H-covered Ge(001)-2×1, reaction Ge2H6(g) + H* → GeH3* + GeH4(g) (exchange with a surface group; the molecule's Ge atom gives one of its own H atoms to the leaving group, and takes the surface's) at a surface Sn atom next to Ge, 2.56 nm² cell
functional: r²SCAN+rVV10
remark: the path's product lies well above the lowest
length of the new Ge-Sn bond in the product: 2.85 Å
length of the new Ge-H bond in the product: 1.59 Å